rhombohedral Co2 Ni2 Pd3 in R3m, No. 160; r2SCAN meta-GGA; total magnetic moment per atom: 0.95 Bohr magnetons per atom
monoclinic Ag5 Al7 Y1 in C2, No. 5, neutral aluminum-site vacancy (VAl) (next to 4 Ag and 6 Al), 26-atom cell, from the pure elements; MACE-MPA-0 (machine-learned potential); E_f: 0.52 eV